Zr4CuInN2 [P-6m2]
functional: r²SCAN
(ρλ)_max (worst transport axis): 43.2 ×10⁻¹⁶ Ω m²

K4BiPu3O12 [I4/mmm]
functional: r²SCAN shifted to the HSE06 gap
RI at 589 nm (polarization ⊥ c): 2.65
c-axis refractive index at 589 nm: 2.87

KMnPO3F3 [P2_1/c]
functional: HSE06
calculated min. direct gap: 3.38 eV

Y2Ni4AuAs3 [P-4m2]
functional: r²SCAN
mean Bader charge on yttrium atoms: 1.78 e
mean Bader charge on nickel atoms: -0.19 e
mean Bader charge on gold atoms: -0.75 e
mean Bader charge on arsenic atoms: -0.69 e

stage-2 lithiated graphite (LiC12)
functional: r²SCAN+rVV10
R(450 nm): 14 %
R(550 nm): 14 %
R(633 nm): 23 %
R(650 nm): 26 %

SrAg4In4 [I4/m]
functional: r²SCAN
plasma frequency ωp: 4.73 eV
√⟨v_F²⟩: 7.93 ×10⁵ m/s
λ × ρ0: 18.4 ×10⁻¹⁶ Ω m²
minimum unscreened plasma frequency: 4.22 eV
maximum Drude plasma frequency: 5.61 eV
product of bulk resistivity and mean free path (ρ0λ) along the optimal axis: 13.0 ×10⁻¹⁶ Ω m²

La2Ni2Cu3 [C2/m]
functional: r²SCAN
ε″ (interband, 3 eV): 12
ε″ (interband, 5 eV): 6.8

LiTl2AgSe2 [Ibam]
functional: r²SCAN+rVV10
n-type DOS effective mass: 0.44 m₀
effective conduction band density of states (300 K): 7.4e+18 cm^-3
splitting between the lowest and second-lowest conduction bands: 1.08 eV
valence-band hole effective mass: 0.67 m₀
DOS effective mass m*_DOS (holes): 2.3 m₀
effective DOS Nv (T = 300 K): 8.7e+19 cm^-3